{"compound": "V₂Te", "space_group": "#129", "system": "point defect Br_{Te}, on 1 of 8 sublattice sites", "method": "PBEsol+DMFT", "largest lasting moment of a d shell in the paramagnet [μB]": 0.405, "largest instantaneous moment of a d shell [μB]": 1.996}
{"compound": "VWO5", "space_group": "P4/n", "method": "PBEsol+DMFT", "largest lasting moment of a d shell in the paramagnet [μB]": 0.949, "largest instantaneous moment of a d shell [μB]": 1.603}
{"compound": "GaCo₃Sc₄", "space_group": "#123", "method": "PBEsol+DMFT", "largest lasting moment of a d shell in the paramagnet [μB]": 0.272, "largest instantaneous moment of a d shell [μB]": 1.429}
{"compound": "Co₃Sc₂Si (101̄0) surface", "space_group": "#194", "system": "8.6 Å thick film", "method": "PBEsol+DMFT", "largest lasting moment of a d shell in the paramagnet [μB]": 0.444, "largest instantaneous moment of a d shell [μB]": 1.436, "mass enhancement of the quasiparticles": 1.413}
{"compound": "NiPt₆Co₅ (001) surface", "space_group": "#71", "system": "5.6 Å thick film", "method": "PBEsol+DMFT", "largest lasting moment of a d shell in the paramagnet [μB]": 1.844, "largest instantaneous moment of a d shell [μB]": 1.997}
{"compound": "B2 RuTi", "system": "point defect Nb_{Ru}, 25% Nb-doped", "method": "PBEsol+DMFT", "largest lasting moment of a d shell in the paramagnet [μB]": 0.221, "largest instantaneous moment of a d shell [μB]": 1.770}
{"compound": "Ti₂PbCaO₆", "space_group": "#38", "system": "neutral point defect Tiᵢ, 40-atom host supercell", "method": "PBEsol+DMFT", "largest lasting moment of a d shell in the paramagnet [μB]": 0.933, "largest instantaneous moment of a d shell [μB]": 1.534}
{"compound": "Co₂ZrAs₂ (100) surface", "space_group": "#129", "system": "7.9 Å thick film", "method": "PBEsol+DMFT", "largest lasting moment of a d shell in the paramagnet [μB]": 0.313, "largest instantaneous moment of a d shell [μB]": 1.437, "mass enhancement of the quasiparticles": 1.361}
{"compound": "TiHf₃P₄", "system": "slab model of the (112̄0) surface, thickness of about 7 Å, with substitution of the outermost P by As", "method": "PBEsol+DMFT", "largest lasting moment of a d shell in the paramagnet [μB]": 0.268, "largest instantaneous moment of a d shell [μB]": 1.622, "mass enhancement of the quasiparticles": 1.100}
{"compound": "Ca2ScCuO6", "space_group": "Fm-3m", "method": "PBEsol+DMFT", "largest lasting moment of a d shell in the paramagnet [μB]": 0.000, "largest instantaneous moment of a d shell [μB]": 0.993}
{"compound": "Ag2ZnSnS4", "space_group": "I-42m", "system": "Cr substituting for Ag, 25% Cr", "method": "PBEsol+DMFT", "largest lasting moment of a d shell in the paramagnet [μB]": 4.688, "largest instantaneous moment of a d shell [μB]": 4.722}
{"compound": "Ga₃NbTi₄ (101) surface", "space_group": "#140", "system": "4.5 Å thick film", "method": "PBEsol+DMFT", "largest lasting moment of a d shell in the paramagnet [μB]": 0.347, "largest instantaneous moment of a d shell [μB]": 1.772, "mass enhancement of the quasiparticles": 1.234}
{"compound": "Pd₃CaBa₂O₆", "space_group": "#69", "method": "PBEsol+DMFT", "largest lasting moment of a d shell in the paramagnet [μB]": 0.020, "largest instantaneous moment of a d shell [μB]": 0.832}
{"compound": "K2NiF4-type distrontium ruthenate", "system": "point defect Cl_{O} (next to 2 Ru), 12.5% Cl-doped", "method": "PBEsol+DMFT", "largest lasting moment of a d shell in the paramagnet [μB]": 0.471, "largest instantaneous moment of a d shell [μB]": 1.484}
{"compound": "HfCrCN", "space_group": "#156", "system": "neutral point defect Hf_{Cr} (site 1 of 3), 48-atom host supercell", "method": "PBEsol+DMFT", "largest lasting moment of a d shell in the paramagnet [μB]": 2.573, "largest instantaneous moment of a d shell [μB]": 2.939}
{"compound": "Ti4MnCu", "space_group": "P4/mmm", "system": "Hf substituting for Ti (13-fold site), 1 in 16", "method": "PBEsol+DMFT", "largest lasting moment of a d shell in the paramagnet [μB]": 0.431, "largest instantaneous moment of a d shell [μB]": 1.869}
{"compound": "FeMnB₂ (010) surface", "space_group": "#38", "system": "4.3 Å thick film", "method": "PBEsol+DMFT", "largest lasting moment of a d shell in the paramagnet [μB]": 3.275, "largest instantaneous moment of a d shell [μB]": 3.495}
{"compound": "In₃Pd₁₂Co", "space_group": "#123", "method": "PBEsol+DMFT", "largest lasting moment of a d shell in the paramagnet [μB]": 1.807, "largest instantaneous moment of a d shell [μB]": 1.940}
{"compound": "RuBaO₄", "space_group": "#14", "system": "point defect S_{O} (site 4 of 4), on 1 of 16 sublattice sites", "method": "PBEsol+DMFT", "largest lasting moment of a d shell in the paramagnet [μB]": 1.299, "largest instantaneous moment of a d shell [μB]": 1.966}
{"compound": "Ga₂Co₄Mn₂C", "system": "slab model of the (101) surface, ~8 Å thick, indexed on the ordered crystal's axes, outermost Co replaced by Fe", "method": "PBEsol+DMFT", "largest lasting moment of a d shell in the paramagnet [μB]": 3.126, "largest instantaneous moment of a d shell [μB]": 3.384}
{"compound": "Al₄Co₅Cr (110) surface", "space_group": "#123", "system": "4.0 Å thick film", "method": "PBEsol+DMFT", "largest lasting moment of a d shell in the paramagnet [μB]": 1.101, "largest instantaneous moment of a d shell [μB]": 2.351, "mass enhancement of the quasiparticles": 2.165}
{"compound": "CoIrTi₄", "space_group": "#123", "system": "point defect Mg_{Ti} (next to 4 Co, 1 Ir and 9 Ti), on 1 of 16 sublattice sites", "method": "PBEsol+DMFT", "largest lasting moment of a d shell in the paramagnet [μB]": 0.311, "largest instantaneous moment of a d shell [μB]": 1.666}
{"compound": "AgNbSe3", "space_group": "Cmcm", "system": "(100) surface, 5.2 Å film", "method": "PBEsol+DMFT", "largest lasting moment of a d shell in the paramagnet [μB]": 0.118, "largest instantaneous moment of a d shell [μB]": 1.667, "mass enhancement of the quasiparticles": 1.036}
{"compound": "lutetium manganite (LuMnO₃)", "space_group": "#62", "system": "point defect Pb_{Mn}, 25% Pb-doped", "method": "PBEsol+DMFT", "largest lasting moment of a d shell in the paramagnet [μB]": 3.899, "largest instantaneous moment of a d shell [μB]": 3.989}
{"compound": "VHf₂Ge₂", "space_group": "#127", "method": "PBEsol+DMFT", "largest lasting moment of a d shell in the paramagnet [μB]": 0.534, "largest instantaneous moment of a d shell [μB]": 1.975, "mass enhancement of the quasiparticles": 1.371}
{"compound": "Cu₂LaO₄", "space_group": "#88", "system": "point defect Ag_{Cu}, on 1 of 8 sublattice sites", "method": "PBEsol+DMFT", "remark": "doubtful: the cells may differ in a second way, such as a distortion that only some of them made, so their differences needn't come from the stated change", "largest lasting moment of a d shell in the paramagnet [μB]": 0.649, "largest instantaneous moment of a d shell [μB]": 0.897}
{"compound": "NiCo₄", "space_group": "#87", "method": "PBEsol+DMFT", "largest lasting moment of a d shell in the paramagnet [μB]": 0.873, "largest instantaneous moment of a d shell [μB]": 1.645, "mass enhancement of the quasiparticles": 2.435}
{"compound": "MoV₂Ti", "space_group": "#216", "method": "PBEsol+DMFT", "largest lasting moment of a d shell in the paramagnet [μB]": 0.860, "largest instantaneous moment of a d shell [μB]": 2.095, "mass enhancement of the quasiparticles": 1.446}
{"compound": "Fe6Pt5Ni", "space_group": "Immm", "method": "PBEsol+DMFT", "largest lasting moment of a d shell in the paramagnet [μB]": 2.634, "largest instantaneous moment of a d shell [μB]": 2.846}
{"compound": "TiLiRb₂Cl₆", "space_group": "#164", "method": "PBEsol+DMFT", "largest lasting moment of a d shell in the paramagnet [μB]": 0.994, "largest instantaneous moment of a d shell [μB]": 1.390}
{"compound": "1T-niobium diselenide", "space_group": "#164", "method": "PBEsol+DMFT", "largest lasting moment of a d shell in the paramagnet [μB]": 0.167, "largest instantaneous moment of a d shell [μB]": 1.708}
{"compound": "D03 triiron aluminide", "system": "point defect Ga_{Fe} (next to 8 Fe), 8.33% Ga-doped", "method": "PBEsol+DMFT", "largest lasting moment of a d shell in the paramagnet [μB]": 2.324, "largest instantaneous moment of a d shell [μB]": 2.620}